amorphous InGaZnO$_4$ cooled from the melt at 270 K/ps, Zn atom (bonded to 4 O; 2.72 Å from the defect) at interstitial H (charge -1; as a hydroxyl; nearest metals Zn at 2.6 Å, Zn at 2.7 Å, Zn at 2.8 Å, In at 2.9 Å and In at 3.3 Å); r2SCAN meta-GGA (remark: not checked against measurements; a learned potential made the glass; metals trap two of the electrons, and in HSE06 such forms are almost never as stable as charge +1; includes a lasting rearrangement of the glass; without the cell's charged background, about 0.2 eV higher per unit of positive charge; with the core hole its sign may differ); initial-state ΔBE(Zn 1s) vs. the Zn mean in the defect-free film: 0.42 eV; initial-state Zn 1s core-level shift (CLS) from the same atom's binding energy in the pristine structure: 0.07 eV